Simulation summary

With rev-vdW-DF2//r2SCAN+rVV10, we obtain for the reaction PH2C(CH3)3(g) → PHC(CH3)3* + H* (dissociative adsorption) at the two atoms of one dimer (bare Si and bare Si) on bare Si(001)-2×1 surface (2.36 nm² slab cell) (remark: r2SCAN+rVV10 missed its lab check on barriers) an activation energy from the adsorbed state of 0.74 eV, a transition state energy with respect to the isolated reactants of -0.86 eV and a reverse barrier of 1.41 eV.
With rev-vdW-DF2//r2SCAN+rVV10, we obtain for the reaction C3H4F3S* → C3H3F3 + S* + H* at a full inhibitor layer of CF3C2H4SH (bound by CF3C2H4SH + NH2* → C3H4SF3* + NH3; 3.4 per nm²) on amorphous Si₃N₄ with 4.3×10¹⁴ cm⁻² NH₂ and 4.3×10¹⁴ cm⁻² NH (lateral cell area: 1.16 nm²) (remark: r2SCAN+rVV10 missed its lab check on layers' densities and losses; its edge-sharing tetrahedra may be unusually reactive; one patch of a glass that a learned potential made; the slab has a lower form) an activation barrier of 1.86 eV, an energy of reaction to the adsorbed products of 1.03 eV, an E_rxn, separated final state of 1.46 eV and a desorption energy E_des of the gas-phase product of 0.42 eV.
With ωB97M-V//r2SCAN+rVV10, we obtain for the reaction O-Si(nPr)(OMe)2* + H2O → O-Si(nPr)(OH)(OMe)* + MeOH (co-reactant's ligand exchange; following O-H* + Si(nPr)(OMe)3 → O-Si(nPr)(OMe)2* + MeOH; the grafted Si is bonded to one O of the surface) on α-cristobalite SiO2(101) with 4.9 single silanols per nm² (1.63 nm² cell) (remark: r2SCAN+rVV10 missed its lab check on barriers; a higher saddle may lie on the way) an activation energy from the adsorbed state of 1.49 eV, a transition state energy with respect to the isolated reactants of 0.83 eV and an activation energy of the reverse reaction starting from the adsorbed products of 1.24 eV.
Calculations on the reaction O-Hf(OMe)3* + H2O → O-Hf(OH)(OMe)2* + MeOH (co-reactant's ligand exchange; following O-H* + Hf(OMe)4 → O-Hf(OMe)3* + MeOH; the grafted Hf is bonded to two O of the surface) on monoclinic HfO₂(1̄11) ALD starting surface with 2.3 terminal hydroxyls and 2.3 bridging hydroxyls (OH) per nm² (1.31 nm² slab cell) with r2SCAN+rVV10 (remark: this method missed its lab check on barriers; the barrier may be largely the molecule's release from another site) yield an activation energy from the adsorbed state of 1.09 eV, a transition state energy with respect to the isolated reactants of -0.27 eV, an activation energy of the reverse reaction starting from the adsorbed products of 0.31 eV and an overall energy barrier including desorption (largest rise from any state to a later one) of 1.49 eV.
Calculations on the etch step (*Ge)(*GeH)(*Si)SiH + H(g) → (*Ge)(*GeH)SiH2 + *Si• (H• breaking the Si-Si back bond) on H-covered Si₀.₅Ge₀.₅(100) surface (2×1, 1 H on each dimer atom) (at a site with one Si that starts bonded to H at 1.49, Si at 2.36, Ge at 2.40 and Ge at 2.45 Å, whose 2.36 Å bond breaks, 1.22 nm² cell) with r2SCAN+rVV10 (remark: this method missed its lab check on barriers; no saddle was found; one random arrangement of the alloy; semilocal DFT tends to lower or remove radicals' barriers) yield a reaction barrier relative to the initial structure of the pathway of 0.00 eV.